Calculated properties

compound & case & theory & remark & result \\
\hline
H adatom on Ru(0001) precovered with 3.8 CO per nm² & cell cross-section 1.59 nm^2 & rev-vdW-DF2 & - & net Bader charge of the adsorbate -0.25 e; adsorption-induced work function shift Δφ 0.00 eV; largest harmonic frequency of the adsorbed species 1104 1/cm \\
Ta3 on S-deficient monolayer MoS$_{2}$ (freestanding, one S vacancy per 16 top S sites) & putative global minimum, unreacted with the surface & rev-vdW-DF2 & the same calculation in r2SCAN+rVV10 missed its lab check; each separated part has a vacancy of its own; rests on an intact structure that is metastable against reacting with the surface; the program warned about an electronic state; the flat form isn't level & dissociation energy for loss of one atom as an isolated adatom -0.17 eV \\